Computed values

When the (110) MoTaO4 surface (I4_1md) (9.7 Å thick film) is calculated with MS0 (remark: doubtful: it includes the strain energy of another functional's geometry), the E_surf is 1.20 J m-2.
We ran HSE06 hybrid DFT on Sn2As2Te5 (P-3m1) and found that its calculated largest energy gap near the Fermi level is 0.277 eV and its calculated energy separation between the highest filled and lowest empty states is 0.277 eV.
When Ni3Pd2Pt2Fe3 (P4mm) is calculated with MACE-MPA-0 (machine-learned potential), the C44 is 101.7 GPa and the Voigt-Reuss-Hill Poisson ratio ν_VRH is 0.328.
We ran DFT-LDA on the (010) Si5CGe4 surface (Cm) (5.6 Å thick film) (remark: doubtful: it includes the strain energy of another functional's geometry) and found that its E_surf is 1.31 J m-2.
When Sr2Ca3LaTe6 (C2/m) is calculated with WC, the density of electronic states g(E) within roughly 0.4 eV on either side of the Fermi level is 0.293 states/eV per atom.
We ran DFT-LDA on FeZr10Sb5 (C2) and found that its density of electronic states g(E) within roughly 0.4 eV on either side of the Fermi level is 0.878 states/eV per atom, its near-EF spin polarization is -0.12 % and its maximum local spin moment is 1.201 μB.
When the (10-10) C14 Fe2Hf surface (P6_3/mmc) (12.6 Å thick film) is calculated with r2SCAN meta-GGA, the E_surf is 2.52 J m-2.
We ran r2SCAN meta-GGA on Ni2PtSi3 (R3m) and found that its unit cell dimension a is 3.706 Å and its c-axis length is 20.54 Å.
We ran r2SCAN meta-GGA on a V_Hg^× center in SnHgCu2S2Te2 (C2) (32-atom cell, chemical potentials of the pure elements) and found that its defect formation energy is 0.95 eV.
When a (110) slab of InCuAuHf (ca. 9 Å thick, outermost copper exchanged for zinc) is calculated with GGA-PBEsol, the density of electronic states g(E) within roughly 0.2 eV on either side of the Fermi level is 0.329 states/eV per atom.
When a Zn_In center in InKO2 (R-3m) (1 out of 7) is calculated with r²SCAN+D3(BJ), the energy of substitution is 2.95 eV.
We ran HSE06 hybrid DFT on the (10-10) surface of NbCo2 (P63/mmc) (12.2 Å film) and found that its calculated bandgap is 0.00 eV. Experiment gives bulk NbCo2 (MgCu2 type, Fd-3m) a band gap of 0 eV (a metal, no gap).
When a Pt_Ru center in Cu5Co3Ru2 (P-6m2) (Pt doping level: 16.7%) is calculated with GGA-PBEsol, the unit cell dimension a is 2.571 Å, the c-axis length is 20.37 Å, the ⟨d⟩ from the doped site to its 12 NNs is 2.564 Å and the ΔV/V (per-atom volumes) is 0.913 %.
We ran HSE06 hybrid DFT on the (110) MnP-type ZrTe surface (5.0 Å thick film) (remark: doubtful: it includes the strain energy of another functional's geometry) and found that its E_surf is 1.00 J m-2.
When the (110) Zn2IrTi surface (F-43m) (10.8 Å thick film) is calculated with optPBE-vdW (remark: doubtful: the cell's symmetry or starting geometry may have kept it from a lower structure), the WF is 4.55 eV.
When a Si_Se^× center in a sheet of Si2Se (24 atoms/cell) is calculated with r2SCAN meta-GGA, the calculated largest energy gap near the Fermi level is 0.492 eV and the calculated energy separation between the highest filled and lowest empty states is 0.492 eV.
We ran HSE06 hybrid DFT on a S_Pd^× center in AgPdS4 (P2/c) (24 atoms/cell) (remark: doubtful: the cell's symmetry or starting geometry may have kept it from a lower structure) and found that its density of electronic states g(E) within roughly 0.4 eV on either side of the Fermi level is 0.402 states/eV per atom.
We ran r2SCAN meta-GGA on InAl4P2As3 (Cm) and found that its enthalpy of formation is -0.61 eV/atom.
We ran r2SCAN meta-GGA on a N_O center (3-fold site) in AgPdO3 (Cmmm) (1 out of 18) and found that its density of electronic states g(E) within roughly 0.4 eV on either side of the Fermi level is 0.349 states/eV per atom.
When the (010) W2TaTi surface (Imm2) (6.8 Å thick film) is calculated with DFT-LDA, the WF is 4.94 eV.
When the (001) WSTe surface (F-43m) (15.2 Å thick film) is calculated with r2SCAN meta-GGA, the average nearest-neighbor distance is 2.506 Å, the slab thickness between the outermost nuclei is 13.98 Å and the shortest interatomic contact is 2.296 Å.
We ran r2SCAN meta-GGA on a neutral Mg vacancy in MgTaRh2 (I4/mmm) (32-atom cell) and found that its density of electronic states g(E) within roughly 0.4 eV on either side of the Fermi level is 0.368 states/eV per atom.
We ran r²SCAN+SOC on a neutral Zn-on-Al antisite in Mg3ZnAl3Ge2 (P31m) (27-atom cell, from the pure elements) (remark: doubtful: it includes the strain energy of another functional's geometry) and found that its defect formation energy is -0.12 eV.
We ran HSE06 hybrid DFT on Ni2PtMnN (P4/mmm) and found that its maximum local spin moment is 3.583 μB.